First-principles data

a free-standing (0001) film of 6 cation layers cut from α (corundum, R-3c) Al2O3, indexed on a 4.8 × 4.8 × 13.0 Å cell, bare by r²SCAN on r²SCAN+rVV10 geometries (remark: not checked against measurements) → surface energy (mean of both faces) 1.9 J m⁻², energy relative to the bulk α (corundum, R-3c) phase 390.0 meV per cation, magnitude of the vacuum-level offset between the two faces 0.01 eV
amorphous In-Ga oxide (In:Ga = 3:1), Ga atom (bonded to 4 O at 1.86 to 1.97 Å), defect-free, quenched sample 2 by HSE06 on r²SCAN geometries (remark: such values missed their lab check; a learned potential made the glass; the sign means little, as η is near 1) → ⁷¹Ga quadrupole coupling constant (C_Q) 30.9 MHz
CH2C* → CH2* + C* on Mo(111) by optB88-vdW//rev-vdW-DF2 (remark: the same calculation in rev-vdW-DF2 missed its lab check) → forward barrier Ea,fwd, referenced to the adsorbed reactant 0.93 eV
aqueous equilibrium [ZrF2(OH)2(H2O)2] + HF + H2O ⇌ [ZrF3(OH)(H2O)4] by ωB97M-V/SMD//B3LYP-D4 with 12 explicit outer waters plus a DLPNO-CCSD(T) correction found without them (remark: not checked against measurements, and ωB97M-V/SMD's mean absolute error on binding constants is 1.8 log units) → log_10 K (25 °C) 5.8
bare Ru(0001), surface Ru atom (bonded to 9 Ru, and to Cl and Al of the adsorbate; level with the adsorbate-free surface's top heavy atom) beside intact adsorbed AlMe2Cl, coverage 0.99 per nm² by r²SCAN ΔSCF on r²SCAN+rVV10 geometries (remark: its lab check passed, but had no case like this; at best metastable, as a reacted form is lower) → Ru 3d5/2 XPS peak position on a Fermi-referenced binding-energy scale calibrated with one measured line 279.72 eV, XPS chemical shift of Ru 3d5/2 from the substrate component -0.28 eV, initial-state Ru 3d5/2 chemical shift referenced to the substrate signal -0.26 eV, final-state term of ΔEB(Ru 3d5/2) relative to the substrate peak -0.02 eV
bare W(110) surface, W atom (in F5W; bonded to 5 F, and to 2 W of the surface) of the adsorbed product of the step WF6 → WF5* + F*, at a coverage of 0.88/nm² by RPBE ΔSCF on r²SCAN+rVV10 geometries (remark: its lab check passed, but had no case like this; the product may have lower forms; less sure for a transition metal in a compound) → W 4f7/2 XPS peak position on a Fermi-referenced binding-energy scale calibrated with one measured line 32.73 eV, XPS chemical shift of W 4f7/2 from the substrate component 1.34 eV
1L CuInP2S6 (CuInP2S6 structure type), ε_biaxial = -2%, optimized from a polar input structure, P along +z by DFT (LDA) (remark: not checked against measurements) → calculated Eg 1.8 eV
wurtzite GaN [P6_3mc, #186], Ni at an interstitial site, charge +1, spin 1/2, about Cs symmetry, nucleus: Ga with 4 N at 1.94 to 1.95 Å, 3.92 Å from the atom with the most spin, mean of 2 alike by DD-PBE0 on HSE06 geometries → ⁶⁹Ga quadrupole coupling constant 11.9 MHz, net unpaired spin inside the atomic Voronoi polyhedron 0.008 electrons
amorphous mixed oxide of indium, gallium and zinc in the atomic proportions 2:1:2, In atom (bonded to 6 O at 2.07 to 2.51 Å), defect-free, melt-quenched sample 2 by HSE06 on r²SCAN geometries (remark: such values missed their lab check, which had only other elements; a learned potential made the glass) → ¹¹⁵In NQCC (C_Q) -317 MHz
indium zinc oxide (amorphous, 1 In per 2 Zn), In atom (neighbours O at 2.07, 2.07, 2.09 and 2.14 Å; nearest metal Zn at 3.12 Å; 2.29 Å from the defect) at an O vacancy (charge +1; the missing O was bonded to 2 In and 1 Zn; nearest metals Zn at 1.7 Å, In at 1.8 Å, In at 2.3 Å, In at 3.3 Å and Zn at 3.6 Å) by LAK on r²SCAN geometries (remark: not checked against measurements; a learned potential made the glass; the isotropic part lacks core polarization; this form is never the stable one in HSE06) → isotropic part of the ¹¹⁵In hyperfine tensor 8.9 MHz, smallest-magnitude eigenvalue of the In-115 hyperfine matrix 4.7 MHz, principal ¹¹⁵In hyperfine coupling constant of intermediate magnitude 5.5 MHz, largest-magnitude principal value of the ¹¹⁵In hyperfine tensor 16.6 MHz
gaseous GaMe2(NEt2)⁻, doublet, anion of: (diethylamido)dimethylgallium by ωB97X-D3(BJ) (remark: the ion is at best metastable) → Hirshfeld charge on Ga 0.09 e, Hirshfeld charge per methyl ligand -0.33 e, Hirshfeld partial charge on the diethylamino group -0.44 e, spin population (Hirshfeld) of the gallium atom 0.68, Hirshfeld spin population per CH3 ligand 0.1, spin population on the NEt₂ group from Hirshfeld partitioning 0.12
tetragonal TiAl [P4/mmm, #123], N bound to the Ti vacancy, N neighbouring 2 Al and 3 Ti, vacancy creation included, N from NH3 precursor giving off H2, Ti removed to its elemental phase by PBEsol on rescaled r²SCAN geometries (remark: not checked against measurements; run without spin, though r2SCAN would give the crystal moments; a site further from the vacancy may bind it more) → E_sol (no ZPE) 0.77 eV, ΔE_sol (with r2SCAN ZPE correction) 0.35 eV
otherwise clean Si(001)-(2×1) with rebonded SB step edges, reaction CH3* + H* → CH4(g) (recombinative desorption) at two neighbouring rebonded atoms at a step's foot (Si-CH3 and Ge-H), cell cross-section 4.73 nm² parallel to the surface by r²SCAN+rVV10 (remark: other bonds change too; the steps were kept buckled, though a level form with spins is lower in some methods) → ZPE contribution to the reaction energy, taken to the separated products 0.00 eV
gas-phase dissociative electron attachment e⁻ + SeH(SiMe3) → Se(SiMe3) + H⁻ by CCSD(T)//ωB97X-D3(BJ) (remark: not checked against measurements) → 0 K thermochemical limit for the reaction 2.57 eV
gas-phase dissociative electron attachment e⁻ + TiF3(NMe2) → TiF2(NMe2)⁻ + F by PBE0-D3(BJ)//ωB97X-D3(BJ) (remark: not checked against measurements; a ground state's spin is unsure) → 0 K thermochemical limit for the reaction 5.19 eV
amorphous In-Ga-Zn oxide (In:Ga:Zn = 1:2:1), metal with a share of the trapped electrons at an O vacancy (charge 0) by r²SCAN ΔSCF (remark: not checked against measurements; a learned potential made the glass; some sites include a lasting rearrangement of the glass) → Eb(In 3d, highest of 11 In sites) − Eb(In 3d, defect-free film mean) 0.14 eV, In 3d binding energy shift scatter (1σ, 11 sites where the selected atom is In) 0.33 eV, ΔEB(In 3d) relative to the In average in the defect-free film (mean of the 7 sites coordinated to 4 O) -0.37 eV, ΔEB(In 3d) relative to the In average in the defect-free film (mean of the 3 sites coordinated to 5 O) -0.46 eV
amorphous mixed oxide of indium, gallium and zinc in the atomic proportions 2:1:1, O atom (bonded to 3 In and 1 Ga; 3.07 Å from the defect) at interstitial H (charge -1; as a hydroxyl; nearest metals In at 2.7 Å, In at 2.8 Å, In at 2.9 Å, Ga at 2.9 Å and Ga at 2.9 Å) by DFT-r2SCAN (remark: such values missed their lab check; a learned potential made the glass; metals trap two of the electrons, and in HSE06 such forms are almost never as stable as charge +1; includes a lasting rearrangement of the glass) → C_Q (e²qQ/h) of ¹⁷O -1.91 MHz, ηQ 0.77
Si(100)-(2×1), with one Cl on each dimer atom, SnCl4 adsorbed, 1.18 nm² cell by transition-state theory on optB88-vdW//r²SCAN+rVV10 (remark: not checked against measurements) → lg(k_des/s⁻¹), molecular desorption, T = 150 °C 12.1, lg(k_des/s⁻¹), molecular desorption, T = 250 °C 12.9
V_O in a-In-Ga-Zn-O (In:Ga:Zn = 3:2:1), simulation cell of 174 atoms, sample ID 1 by HSE06 + transition-state theory with r²SCAN prefactors (remark: a learned potential made the glass; not checked against measurements) → base-10 logarithm of the defect diffusivity in cm²/s at 100 °C, Fermi energy at the conduction band edge, with trapping at charge 0 -20.5, base-10 logarithm of the defect diffusivity in cm²/s at 200 °C, Fermi energy at the conduction band edge, with trapping at charge 0 -16.2, base-10 logarithm of the defect diffusivity in cm²/s at 300 °C, Fermi energy at the conduction band edge, with trapping at charge 0 -13.4, base-10 logarithm of the defect diffusivity in cm²/s at 400 °C, Fermi energy at the conduction band edge, with trapping at charge 0 -11.5
SiO2 on Si(001) (model 2), Si atom (bonded to 2 O at 1.58 to 1.59 Å, 1 H at 1.67 Å and 1 Si at 2.34 Å; bonded to the added H; 1.1 Å into the Si from the interface) at a regular Si-Si bond with added H (charge +1; 1.9 Å into the Si from the interface) in a stack by r²SCAN ΔSCF on HSE06 geometries (remark: atoms' shifts narrowly missed their lab check; one small model of the interface; the frozen core made Si's shifts 12% too large in test molecules) → Si 2p BE shift (zero at the mean line inside defect-free Si) 2.81 eV
m-HfO2, pair made of a Sn substitutional on Hf and H at an interstitial site, charge -1, C1 symmetry, local vibrational mode: the 2nd highest of 3 by HSE06 at r²SCAN's lattice → harmonic vibrational wavenumber 1373 cm^-1
F⁻-promoted hydrolytic cleavage of the Si–N bond of Si(NHSiH3)2(OH)-NHSiH3 (a cluster representing silicon nitride) in water, extra explicit waters: 3, etchant: 1 M, mechanism: associative by B3LYP-D4/C-PCM (remark: this method missed its lab check; ωB97M-V's Si-N barriers are far below those from measured etch rates) → free energy difference at 25 °C between the two points that fix the ωB97M-V barrier (upper minus lower) 99.0 kJ/mol
yttrium-doped TiO2 anatase (2 Y in place of titanium and 1 vacant oxygen site in 12 formula units), most stable configuration found, fully relaxed cell, P1 symmetry, ideal anatase axes with a ≤ b by r²SCAN+rVV10 (remark: not checked against measurements; includes local shifts around the defects) → average a-axis polar displacement of titanium atoms 0.012 Å, avg. Ti polar shift ∥ b 0.017 Å, mean Ti polar displacement along the c axis 0.006 Å
elementary step SiCl3F* → SiCl3* + F* at the Ni/Si-terminated (111) surface of NiSi by RPBE//rev-vdW-DF2 (remark: the path may rise further; only an estimate, as no saddle converged) → transition-state energy relative to the gas-phase reactant 1.57 eV